[DFT (PBE)] AcAsTe [Pnma]: calculated energy band gap = 0.2 eV
[r²SCAN+rVV10] Tl2MgHfS4 [C2/c]: calculated energy band gap = 0.9 eV
[HSE06+D3] KO2H3 [P21/c]: calculated energy band gap = 6.4 eV
[HSE06 hybrid DFT] rubidium hexafluorophosphate [Cmc21]: calculated energy band gap = 9.9 eV
[r2SCAN meta-GGA] CsNaHfF6 [P4/nmm]: calculated energy band gap = 8.0 eV
[DD-r²SCANH with spin-orbit coupling] rubidium hexafluorotantalate [Fm-3m]: calculated energy band gap = 13.9 eV
[HSE06 hybrid DFT] CsAuTe [Pmma]: calculated energy band gap = 1.8 eV
[DFT (PBE)] Ta6OsSi2 [C2/c]: calculated energy band gap = 0.0 eV
[r²SCAN+U] Ra2NdFeO5 [Ima2] (remark: 4f levels left out): calculated energy band gap = 2.9 eV
[DFT (PBE)] magnesium cyanamide [I-42d]: calculated energy band gap = 4.1 eV
[r2SCAN meta-GGA] CaRh2In [Fm-3m]: calculated energy band gap = 0.0 eV
[r2SCAN meta-GGA] YbB2C2 [P4/mbm]: calculated energy band gap = 0.0 eV
[r2SCAN meta-GGA] Zr3H4 [Fd-3m]: calculated energy band gap = 0.0 eV
[r²SCAN+rVV10] La2NI [P63/mmc]: calculated energy band gap = 0.0 eV
[DFT (PBE)] CsRaI3 [Pnma]: calculated energy band gap = 3.9 eV
[r2SCAN meta-GGA] Sc2MnCo4Al [P4/mmm]: calculated energy band gap = 0.0 eV